Calculated properties

r2SCAN molecular dynamics predicts that the Sb knock-on in gallium(III) antimonide (GaSb) (F4̄3m, No. 216) (4 Ga nearest neighbours, 144-atom supercell at 0 K, initial velocity ~3° from [111] and 68° from the vector to one of those neighbours, aimed to miss the Ga atom 4.5 Å ahead by 2.3 Å) (remark: not checked against measurements; from the kinematics of one head-on collision with a free atom) has a kinematic threshold energy Eth of incident H ions for any lasting lattice damage of 350 eV, a kinematic threshold energy Eth of incident He ions for any lasting lattice damage of 92.5 eV, a kinematic threshold energy Eth of incident B ions for any lasting lattice damage of 38.1 eV, a kinematic threshold energy Eth of incident F ions for any lasting lattice damage of 24.4 eV, a kinematic threshold energy Eth of incident Ar ions for any lasting lattice damage of 15.3 eV and a kinematic threshold energy Eth of incident As ions for any lasting lattice damage of 12.1 eV.